At the rev-vdW-DF2 on r2SCAN+rVV10 geometries level, V adatom on a free-standing 1T-HfSe2 monolayer with a nearest-neighbour Se divacancy across the layer, one vacancy in the top and one in the bottom face (remark: not checked against measurements; the top is a crossing of two electronic states; the empty opening is metastable; assumes that the spin changes freely) shows an activation energy for penetration of the sheet from the site where it lands of 0.68 eV and a permeation barrier across the sheet, referenced to the lowest-energy site of 0.83 eV. According to PBEsol ΔSCF on r2SCAN+rVV10 geometries, a C atom (in a molecule with no bond to the surface; bonded to H and 2 C; one of 4 alike) of intact adsorbed benzotriazole on amorphous SiO2 with 4.1 OH per nm² (coverage 0.69 per nm²) (remark: not checked against measurements; one small patch, and a learned potential made the glass; the surface is metastable, as it has a lower form) has a core-level C 1s binding-energy shift (relative to C bonded to H and 2 C in gaseous benzotriazole, 1.38 and 1.41 Å from its heavy neighbours) of -0.63 eV. According to optB88-vdW//rev-vdW-DF2, the CH3NH* → CH3* + NH* step on the Si-terminated PtSi(011) surface, indexed with b < a < c (remark: not checked against measurements; the surface itself rearranges) has a reaction energy with each species adsorbed separately of -0.08 eV. According to dielectric-dependent range-separated hybrid r2SCAN, an adatom of Cu on free-standing monolayer 2H-MoTe2 has a thermodynamically stable charge state with the Fermi level at mid-gap of 1 e, an upper end of the range of stable charges of 1 e and a lower end of the range of stable charges of -1 e. According to HSE06, a Si atom (bonded to 4 O at 1.59 to 1.64 Å; 3.5 Å from the defect's centre; 0.6 Å into the amorphous SiO2 from the interface) at interstitial H (charge +1; 0.4 Å into the orthorhombic Hf0.5Zr0.5O2 from the interface) in a stack of (100)-oriented orthorhombic Hf0.5Zr0.5O2 on amorphous SiO2 (remark: one small model of the interface; the alloy is an ordered stand-in) has a ground-state IAO charge of Si of 1.76 e. At the r2SCAN ΔSCF on r2SCAN+rVV10 geometries level, a surface Co atom (bonded to 7 Si, and to In of the adsorbate; 0.6 Å below the adsorbate-free surface's top heavy atom) beside reacted InCl3 (split into Cl2In (on Co and Si) and Cl (on Co and Si)) on clean CoSi2(111) surface with Si–Co–Si trilayer termination (adsorbate coverage of 0.91 per nm²) (remark: its lab check passed, but had no case like this; other products may be lower) shows a ΔBE(Co 2p3/2) vs. the substrate peak of -0.15 eV, a Co 2p3/2 CLS in the initial-state approximation, relative to the substrate peak of -0.03 eV and a final-state component of the Co 2p3/2 CLS (referenced to the substrate line) of -0.12 eV. According to optB88-vdW//rev-vdW-DF2, the surface reaction CHC_ads → C2_ads + H_ads on single-crystal Ru(0001) (remark: the same calculation in rev-vdW-DF2 missed its lab check) has a transition-state energy relative to the adsorbed reactant of 1.35 eV. According to PBEsol ΔSCF on r2SCAN+rVV10 geometries, a C atom (in CH3; bonded to 3 H, and to Si of the surface) of reacted ZnMe2 (split into CH3Zn (on Ni and Si) and CH3 (on Si)) on clean NiSi(010) slab (Miller indices referred to the Pnma cell with b shortest) (adsorbate coverage of 0.89 per nm²) (remark: its lab check passed, but had no case like this; the thin slab distorts; the surface is metastable, as it has a lower form; other products may be lower) has a C 1s binding energy (referenced to the Fermi level, calibrated to one measured line) of 283.57 eV. At the optB88-vdW//rev-vdW-DF2 level, the reaction TaNF4* → TaNF3* + F* on N-terminated ε-TaN(10-11) (remark: the same calculation in rev-vdW-DF2 missed its lab check) shows a transition-state energy relative to the adsorbed reactant of 0.24 eV. At the ωB97M-V//ωB97X-D3(BJ) level, Cl loss from MoO2Cl2(AsH3)⁺ to give MoO2Cl(AsH3)⁺ in the gas phase (remark: not checked against measurements) shows an energy of dissociation at 0 K of 1.88 eV. According to r2SCAN+rVV10, SiHMe3 adsorbed on Si(100)-(2×1), with one NH2 and one H on each dimer, and every NH2 on the same side of the row (molecular adsorption, coverage 0.85 nm⁻²) has an energy cost of deforming the surface to its adsorbed geometry of 0.01 eV, an energy cost of distorting the adsorbate from its free geometry to its adsorbed geometry of 0.01 eV, an adsorbate-surface interaction energy E_int at the adsorbed geometry of -0.40 eV and an E_ads,nl (nonlocal dispersion part of the adsorption energy) of -0.25 eV. At the r2SCAN-D4/SMD//B3LYP-D4 level, HF2⁻ attack on Si(OSiH3)2(SiH3)–H (molecular model of native silicon oxide) in water with rupture of the Si–H bond (3 extra explicit H2O, [etchant] = 1 M, associative pathway) (remark: this method missed its lab check) shows a Gibbs free energy of the reactant complex relative to the separated reactants at 25 °C of 31.3 kJ mol⁻¹, a ΔG at 25 °C from the separated reactants to the first transition state (Si–O bond formation with hydrogen transfer) of 74.2 kJ mol⁻¹, a relative Gibbs energy of intermediate 1 (adduct, 25 °C, separated reactants = 0) of 69.4 kJ mol⁻¹, a Gibbs energy of the second transition state relative to the separated reactants (Si-F forms, Si-O breaks and H transfer, 25 °C) of 100.3 kJ/mol, a Gibbs free energy of the second intermediate (adduct) relative to the separated reactants at 25 °C of 30.8 kJ mol⁻¹ and a Gibbs energy of the third transition state relative to the separated reactants (Si-H breaks and H transfer, 25 °C) of 48.2 kJ/mol. At the r2SCAN level, a Ga dangling bond (backed by three N) with added F near the interface of SiO2 on the polar faces of GaN (0.7 Å deep in GaN, interface 1, Ga-face (0001) GaN/SiO2) (remark: one site in one model; the site was built around H, so may be tight; a lower structure may be missing; not checked against measurements) shows a binding energy (positive if bound) relative to interstitial F 4.9 Å into the GaN (Fermi level at mid-gap of GaN) of 3.44 eV and a binding energy (positive if bound) relative to interstitial F 4.9 Å into the GaN (Fermi level at the CBM of GaN) of 3.39 eV. At the r2SCAN-D4//ωB97X-D3(BJ) level, the homogeneous gas reaction CrO2Cl2 + CH3OH → CrO(CH3O)(OH)Cl2 (addition route) (remark: not checked against measurements) shows a heat of reaction ΔH at 298 K of 24.1 kJ mol⁻¹. At the PBE0-D3(BJ)//ωB97X-D3(BJ) level, the gas-phase dissociation W(CO)5(CNMe) → W(CO)4(CNMe) + CO (CNMe: methyl isocyanide) (remark: not checked against measurements) shows a 0 K bond dissociation energy of 2.05 eV. At the HISS level, a near-interface H_i at the GaN(0001)/pseudomorphic Al0.25Ga0.75N interface (5.0 Å into the Al0.25Ga0.75N from interface 1, the Ga face, (0001), of GaN against Al0.25Ga0.75N, bonded to 1 N at charge +1, bonded to 1 Al + 2 Ga at charge -1) (remark: one site in one model; the same calculation in HSE06 missed its lab check) shows a thermodynamic charge-state transition energy (+1/-1) from the valence band top of GaN of 3.25 eV.